Relaxed structures from a DFT study of Mg at the coincidence interface of Ir(111) with Ta-terminated WC-type TaN(0001)

They can include metastable forms and reference structures, such as a clean host or a free molecule. Learned potentials proposed many of the starting structures, and made any amorphous part.

A slab (Ir95MgN39Ta52, net moment 4 μB), relaxed in r2SCAN with the first 42 atoms held:
187
Lattice="10.8748 0 0 -5.4374 9.4178 0 0 0 34.94" pbc="T T F"
N 0.794 2.904 13.614
N 3.691 3.576 13.62
N -1.304 5.081 13.62
N 1.628 5.771 13.597
N 4.528 6.481 13.614
N -0.437 7.926 13.614
N 2.497 8.654 13.62
N 2.89 0.687 13.651
N 5.841 1.395 13.658
N 8.748 2.189 13.658
N 6.608 4.309 13.658
N -3.405 7.219 13.651
N 5.399 9.405 13.651
Ta 4.644 0.145 15.103
Ta 7.623 0.894 15.105
Ta -0.446 1.777 15.103
Ta 2.394 2.377 15.102
Ta 5.282 3.017 15.105
Ta 8.292 3.983 15.105
Ta 0.354 4.648 15.075
Ta 3.237 5.228 15.075
Ta 6.123 5.971 15.103
Ta -1.693 6.804 15.102
Ta 1.293 7.435 15.075
Ta 4.184 8.131 15.102
Ta -3.809 8.91 15.086
Ir 1.628 5.771 17.238
Ir 1.616 1.017 17.322
Ir 0.355 3.316 17.318
Ir 3.124 3.526 17.295
Ir -1.064 5.597 17.295
Ir 4.391 5.895 17.318
Ir 0.139 8.101 17.318
Ir 5.751 8.137 17.322
Ir -2.483 8.158 17.322
Ir 2.824 8.189 17.295
Ir 9.727 0.962 17.374
Ir 4.289 1.16 17.374
Ir 7.18 5.771 17.374
Ir 6.96 1.103 17.509
Ir 8.442 3.304 17.509
Ir 5.795 3.487 17.509
Ta 4.556 0.216 6.505
Ta 7.484 0.942 6.506
Ta -0.464 1.665 6.505
Ta 2.465 2.388 6.504
Ta 5.393 3.113 6.506
Ta 8.319 3.838 6.506
Ta 0.372 4.562 6.5
Ta 3.302 5.287 6.5
Ta 6.229 6.012 6.505
Ta -1.72 6.736 6.504
Ta 1.209 7.462 6.5
Ta 4.138 8.186 6.504
Ta -3.809 8.909 6.507
N 2.883 0.697 7.97
N 5.812 1.423 7.97
N 8.739 2.149 7.97
N 0.792 2.872 7.966
N 3.72 3.595 7.966
N 6.646 4.321 7.97
N -1.302 5.046 7.966
N 1.628 5.77 7.961
N 4.557 6.495 7.966
N -3.393 7.22 7.97
N -0.464 7.944 7.966
N 2.466 8.67 7.966
N 5.394 9.394 7.97
Ta 4.557 0.215 9.36
Ta 7.486 0.942 9.361
Ta -0.463 1.667 9.36
Ta 2.465 2.388 9.357
Ta 5.393 3.112 9.361
Ta 8.318 3.84 9.361
Ta 0.372 4.564 9.351
Ta 3.301 5.286 9.351
Ta 6.227 6.012 9.36
Ta -1.72 6.737 9.357
Ta 1.211 7.462 9.351
Ta 4.139 8.187 9.357
Ta -3.809 8.91 9.362
N 2.886 0.696 10.799
N 5.815 1.421 10.799
N 8.738 2.153 10.799
N 0.792 2.873 10.789
N 3.721 3.59 10.789
N 6.643 4.319 10.799
N -1.307 5.048 10.789
N 1.628 5.77 10.778
N 4.556 6.495 10.789
N -3.395 7.218 10.799
N -0.463 7.943 10.789
N 2.47 8.673 10.789
N 5.394 9.397 10.799
Ta 4.565 0.209 12.232
Ta 7.494 0.944 12.236
Ta -0.461 1.677 12.232
Ta 2.466 2.384 12.226
Ta 5.391 3.104 12.236
Ta 8.312 3.846 12.236
Ta 0.37 4.569 12.212
Ta 3.297 5.282 12.212
Ta 6.218 6.008 12.232
Ta -1.724 6.738 12.226
Ta 1.217 7.461 12.212
Ta 4.142 8.189 12.226
Ta -3.809 8.91 12.234
Ir 0.257 0.258 19.607
Ir 2.977 0.298 19.608
Ir 8.369 0.263 19.647
Ir 1.657 2.651 19.616
Ir 4.363 2.69 19.646
Ir -2.408 4.945 19.647
Ir 0.295 4.966 19.612
Ir 2.993 5.02 19.613
Ir -3.785 7.341 19.608
Ir -1.088 7.308 19.616
Ir 1.597 7.33 19.613
Ir 4.318 7.357 19.616
Ir 5.65 0.264 19.651
Ir -1.049 2.591 19.652
Ir 7.066 2.632 19.724
Ir 5.722 5.043 19.651
Ir 0.292 1.834 21.837
Ir 2.993 1.851 21.839
Ir -1.067 4.184 21.842
Ir 1.645 4.201 21.833
Ir 4.353 4.231 21.841
Ir 0.262 6.544 21.833
Ir -2.447 6.554 21.839
Ir 2.982 6.571 21.833
Ir 5.709 6.582 21.837
Ir -3.808 8.911 21.838
Ir -1.112 8.9 21.837
Ir 1.603 8.901 21.842
Ir 4.345 8.912 21.84
Ir 5.692 1.846 21.87
Ir 8.437 1.834 21.87
Ir 7.073 4.218 21.87
Ir 1.631 1.058 24.081
Ir 4.349 1.059 24.062
Ir 7.067 1.056 24.067
Ir 9.79 1.066 24.062
Ir 0.277 3.414 24.066
Ir 2.989 3.415 24.064
Ir 5.702 3.422 24.067
Ir 8.434 3.421 24.067
Ir -1.091 5.774 24.064
Ir 1.63 5.772 24.056
Ir 4.349 5.78 24.066
Ir 7.065 5.774 24.061
Ir -2.454 8.128 24.082
Ir 0.264 8.123 24.066
Ir 2.992 8.128 24.064
Ir 5.712 8.131 24.082
Ir 0.293 0.269 26.318
Ir 2.971 0.265 26.317
Ir 5.703 0.284 26.261
Ir 8.433 0.287 26.26
Ir -1.089 2.626 26.262
Ir 1.635 2.612 26.286
Ir 4.354 2.624 26.259
Ir 7.068 2.634 26.276
Ir -2.458 4.99 26.259
Ir 0.273 4.988 26.27
Ir 2.991 4.988 26.269
Ir 5.716 4.99 26.262
Ir 1.63 7.342 26.27
Ir -3.808 7.367 26.317
Ir -1.106 7.35 26.287
Ir 4.366 7.355 26.287
Ir 5.692 1.837 28.439
Ir 8.445 1.841 28.438
Ir 0.258 1.907 28.443
Ir 3.006 1.9 28.445
Ir -1.091 4.201 28.445
Ir 1.633 4.198 28.446
Ir 4.354 4.201 28.446
Ir 7.069 4.223 28.438
Ir -2.409 6.517 28.443
Ir 5.667 6.519 28.444
Ir 0.267 6.557 28.445
Ir 2.995 6.564 28.445
Ir -1.033 8.896 28.443
Ir 1.63 8.916 28.446
Ir 4.295 8.899 28.444
Mg -3.808 8.912 28.949

A slab (Ir95MgN39Ta52, net moment 3.9 μB), relaxed in r2SCAN with the first 42 atoms held:
187
Lattice="10.8748 0 0 -5.4374 9.4178 0 0 0 34.94" pbc="T T F"
N 0.794 2.904 13.614
N 3.691 3.576 13.62
N -1.304 5.081 13.62
N 1.628 5.771 13.597
N 4.528 6.481 13.614
N -0.437 7.926 13.614
N 2.497 8.654 13.62
N 2.89 0.687 13.651
N 5.841 1.395 13.658
N 8.748 2.189 13.658
N 6.608 4.309 13.658
N -3.405 7.219 13.651
N 5.399 9.405 13.651
Ta 4.644 0.145 15.103
Ta 7.623 0.894 15.105
Ta -0.446 1.777 15.103
Ta 2.394 2.377 15.102
Ta 5.282 3.017 15.105
Ta 8.292 3.983 15.105
Ta 0.354 4.648 15.075
Ta 3.237 5.228 15.075
Ta 6.123 5.971 15.103
Ta -1.693 6.804 15.102
Ta 1.293 7.435 15.075
Ta 4.184 8.131 15.102
Ta -3.809 8.91 15.086
Ir 1.628 5.771 17.238
Ir 1.616 1.017 17.322
Ir 0.355 3.316 17.318
Ir 3.124 3.526 17.295
Ir -1.064 5.597 17.295
Ir 4.391 5.895 17.318
Ir 0.139 8.101 17.318
Ir 5.751 8.137 17.322
Ir -2.483 8.158 17.322
Ir 2.824 8.189 17.295
Ir 9.727 0.962 17.374
Ir 4.289 1.16 17.374
Ir 7.18 5.771 17.374
Ir 6.96 1.103 17.509
Ir 8.442 3.304 17.509
Ir 5.795 3.487 17.509
Ta 4.556 0.216 6.506
Ta 7.484 0.942 6.506
Ta -0.464 1.665 6.506
Ta 2.465 2.388 6.504
Ta 5.393 3.113 6.506
Ta 8.319 3.838 6.506
Ta 0.372 4.562 6.5
Ta 3.302 5.287 6.5
Ta 6.229 6.012 6.506
Ta -1.72 6.736 6.504
Ta 1.209 7.462 6.5
Ta 4.138 8.186 6.504
Ta -3.809 8.91 6.507
N 2.883 0.697 7.97
N 5.811 1.423 7.971
N 8.739 2.149 7.971
N 0.792 2.872 7.966
N 3.72 3.595 7.966
N 6.646 4.321 7.971
N -1.302 5.046 7.966
N 1.628 5.77 7.961
N 4.557 6.495 7.966
N -3.393 7.22 7.97
N -0.464 7.944 7.966
N 2.466 8.67 7.966
N 5.394 9.394 7.97
Ta 4.557 0.215 9.36
Ta 7.486 0.942 9.361
Ta -0.463 1.667 9.36
Ta 2.465 2.388 9.357
Ta 5.393 3.112 9.361
Ta 8.318 3.84 9.361
Ta 0.372 4.564 9.351
Ta 3.301 5.286 9.351
Ta 6.227 6.012 9.36
Ta -1.72 6.737 9.357
Ta 1.211 7.462 9.351
Ta 4.139 8.187 9.357
Ta -3.809 8.91 9.362
N 2.886 0.696 10.799
N 5.815 1.421 10.8
N 8.738 2.153 10.8
N 0.792 2.873 10.789
N 3.721 3.59 10.789
N 6.643 4.319 10.8
N -1.307 5.048 10.789
N 1.628 5.771 10.778
N 4.556 6.495 10.789
N -3.395 7.218 10.799
N -0.463 7.943 10.789
N 2.47 8.673 10.789
N 5.394 9.397 10.799
Ta 4.565 0.209 12.232
Ta 7.494 0.944 12.236
Ta -0.462 1.677 12.232
Ta 2.466 2.384 12.226
Ta 5.391 3.104 12.236
Ta 8.312 3.846 12.236
Ta 0.37 4.569 12.212
Ta 3.297 5.282 12.212
Ta 6.218 6.008 12.232
Ta -1.724 6.738 12.226
Ta 1.217 7.461 12.212
Ta 4.142 8.189 12.226
Ta -3.809 8.91 12.234
Ir 0.258 0.261 19.609
Ir 2.975 0.302 19.608
Ir -1.048 2.593 19.647
Ir 1.656 2.654 19.618
Ir 4.36 2.691 19.646
Ir 0.295 4.966 19.608
Ir 2.991 5.019 19.614
Ir 5.722 5.044 19.646
Ir -3.784 7.343 19.605
Ir -1.09 7.31 19.615
Ir 1.593 7.329 19.618
Ir 4.322 7.355 19.624
Ir 5.646 0.269 19.65
Ir 8.369 0.272 19.652
Ir 7.062 2.635 19.709
Ir -2.409 4.947 19.652
Ir 0.285 1.838 21.838
Ir 2.992 1.855 21.84
Ir -1.075 4.187 21.848
Ir 1.64 4.203 21.835
Ir 4.354 4.232 21.844
Ir -2.449 6.549 21.846
Ir 0.265 6.551 21.824
Ir 2.98 6.574 21.834
Ir 5.702 6.587 21.827
Ir -3.81 8.912 21.83
Ir -1.114 8.903 21.839
Ir 1.6 8.906 21.843
Ir 4.338 8.916 21.841
Ir 8.429 1.831 21.85
Ir 5.694 1.854 21.86
Ir 7.075 4.215 21.864
Ir 1.628 1.065 24.073
Ir 4.342 1.06 24.069
Ir 7.062 1.064 24.067
Ir 9.79 1.068 24.07
Ir 0.258 3.428 24.075
Ir 2.987 3.422 24.063
Ir 5.716 3.433 24.075
Ir 8.427 3.41 24.063
Ir -1.083 5.779 24.059
Ir 1.625 5.774 24.055
Ir 4.343 5.78 24.066
Ir 7.051 5.786 24.066
Ir -2.454 8.112 24.082
Ir 0.263 8.126 24.066
Ir 2.985 8.131 24.063
Ir 5.706 8.133 24.073
Ir 0.27 0.283 26.274
Ir 2.986 0.279 26.281
Ir 5.702 0.281 26.27
Ir 8.424 0.278 26.267
Ir -1.085 2.622 26.287
Ir 1.628 2.638 26.278
Ir 4.346 2.637 26.275
Ir 7.057 2.62 26.285
Mg -2.452 4.99 26.279
Ir 0.284 4.994 26.285
Ir 2.986 4.992 26.269
Ir 5.688 4.995 26.287
Ir 1.629 7.347 26.267
Ir -3.821 7.359 26.291
Ir -1.083 7.355 26.288
Ir 4.34 7.351 26.269
Ir 0.269 1.849 28.449
Ir 5.703 1.847 28.448
Ir 8.422 1.867 28.44
Ir -1.1 4.21 28.439
Ir 1.633 4.208 28.446
Ir 4.341 4.209 28.448
Ir 7.069 4.21 28.438
Ir -2.454 6.552 28.443
Ir 0.253 6.552 28.44
Ir 2.986 6.562 28.44
Ir 5.715 6.554 28.442
Ir -1.089 8.917 28.449
Ir 1.624 8.917 28.44
Ir 4.345 8.918 28.444
Ir 2.988 1.851 28.451
Ir -3.816 8.919 28.453
